Computed values

Cl_i defect in amorphous In-Ga oxide, cation ratio In:Ga = 1:2 (mean over sites) was studied in DD-PBE0 + transition-state theory with r2SCAN prefactors (remark: a learned potential made the glass; not checked against measurements; a lower hop is often missed; one hop doesn't show how mobile it is), where its log10 of the lowest-barrier hop's rate per second (charge -1, Cl moves to another place, at 100 °C) equals -7.0, its log10 of the lowest-barrier hop's rate per second (charge -1, Cl moves to another place, at 250 °C) equals -1.2 and its log10 of the lowest-barrier hop's rate per second (charge -1, Cl moves to another place, at 400 °C) equals 2.0.

Within DD-PBE0 + transition-state theory with r2SCAN prefactors, interstitial H in amorphous InGaZnO4 of low density (5.53 g/cm³) (mean over sites) (remark: a learned potential made the glass; not checked against measurements) is found to have a log10 of the lowest-barrier hop's rate per second (charge +1, the proton moves to another O, at 100 °C) of 4.3 and a log10 of the lowest-barrier hop's rate per second (charge +1, the proton moves to another O, at 250 °C) of 6.7.

Within r2SCAN + transition-state theory, substitutional hydrogen on an oxygen site, H_O, in amorphous indium silicon zinc oxide (In:Si:Zn = 3:1:2) (mean over sites) (remark: a learned potential made the glass; not checked against measurements) is found to have a log10 of the lowest-barrier hop's rate per second (charge +1, H moves among the metals, at 100 °C) of -5.4, a log10 of the lowest-barrier hop's rate per second (charge +1, H moves among the metals, at 250 °C) of -0.2 and a log10 of the lowest-barrier hop's rate per second (charge +1, H moves among the metals, at 400 °C) of 2.7.

an O vacancy holding one H in amorphous In-Ga-Sn-Zn oxide (In:Ga:Sn:Zn = 2:1:1:2) (mean over sites) was studied in HISS + transition-state theory with r2SCAN prefactors (remark: a learned potential made the glass; not checked against measurements), where its log10 of the lowest-barrier hop's rate per second (charge +1, H moves among the metals, at 100 °C) equals -8.0, its log10 of the lowest-barrier hop's rate per second (charge +1, H moves among the metals, at 250 °C) equals -1.8 and its log10 of the lowest-barrier hop's rate per second (charge +1, H moves among the metals, at 400 °C) equals 1.7.